Calculated properties

r²SCAN molecular dynamics gives the recoil ejection of Br from the surface of initially bare Si(100), with buckled dimers (p(2×2)), then modified (added Br: 3.4 per nm²) (kick along the outward normal to the Br atom, which has 1 Br-Si bond to the surface and is outermost, 1.18 nm² cell at 0 K) (remark: not checked against measurements) an estimated outward kinetic energy of the ejected Br atom after a recoil of 4.746 eV of 0.00 eV, an estimated outward kinetic energy of the ejected Br atom after a recoil of 5.007 eV of 0.27 eV and an estimated outward kinetic energy of the ejected Br atom after a recoil of 5.364 eV of 0.66 eV.